First-principles data

Task: estimate the PBEsol+U result for cubic copper(I) nitride.
Answer: theoretical energy band gap 1.19 eV
In experiments on it, the band gap is 1.75 eV.

Q: What does GW (G₀W₀@r2SCAN) give for Li2MgI4 (P2/m)?
A: The theoretical energy band gap is 4.38 eV.

Task: estimate the HSE06 result for TaW7 (P4/mmm) (+2% biaxial strain in the (100) plane).
Answer: theoretical energy band gap 0.00 eV

Q: What does r2SCANh give for ZnInGaSe$_3$Te (P1, no. 1) (P1 order with 100% unlike pairs)?
A: The theoretical energy band gap is 2.05 eV.

Q: What does r2SCAN give for Mn$_3$Ge (Pm$\bar{3}$m, no. 221)?
A: The theoretical energy band gap is 0.00 eV.
When Mn3Ge (phase not stated) is measured, the band gap is 0 eV (a metal, no gap).

Task: estimate the rVV10 result for C$_{16}$H$_{10}$ZnN$_4$O$_2$ (P$\bar{1}$, no. 2) (at 1 GPa).
Answer: theoretical energy band gap 2.30 eV

Q: What does HSE06 give for UCo2Ni2In (C2221)?
A: The theoretical energy band gap is 0.00 eV.

Q: What does HSE06 give for NbTa$_2$W$_5$ (Pm, no. 6)?
A: The theoretical energy band gap is 0.00 eV.